interstitial O near the interface of amorphous Al2O3 on amorphous InGaZnO4, 3.9 Å into the amorphous InGaZnO4 from interface 1, bonded to 1 Ga + 2 O at charge +2, bonded to 1 Ga + 2 In at charge -2, Fermi level at the VBM of amorphous InGaZnO4, against O2 molecules
functional: HISS
remark: one site in one model; not checked against measurements
formation energy (charge 0): 0.87 eV
formation energy (charge -1): 3.04 eV
formation energy (charge -2): 5.47 eV

lone platinum (Pt) atom on free-standing pristine monolayer 1H-MoS2, lattice stretched 2% in both in-plane directions
functional: HSE06+rVV10 on r2SCAN+rVV10 geometries
remark: not checked against measurements
barrier to pass through the sheet from where it lands: 2.65 eV

substitutional defect Ge_W in an unsupported 2H-WS2 sheet one monolayer thick
functional: HSE
remark: such values missed their lab check
transition level above valence band (-1/-2): 2.10 eV
transition level below conduction band (-1/-2): 0.27 eV
transition level relative to the vacuum level (-1/-2): -4.02 eV

reaction Co(tmeda)Cl2* + Si* → Co(tmeda)Cl* + SiCl* on Co/Si-terminated CoSi(100), tmeda: tetramethylethylenediamine
functional: r2SCAN+rVV10//rev-vdW-DF2
remark: this method puts whole depositions too far uphill; the energy of spin polarization is rev-vdW-DF2's; the slab's lower magnetic state isn't used
reaction energy (each species adsorbed separately): 0.28 eV